DFT results

[CCSD(T) at the basis limit] Al(SH) insertion into H3Ge-GeH3: activation barrier for insertion = 99.86 kJ mol⁻¹, ΔEr = -113.37 kJ mol⁻¹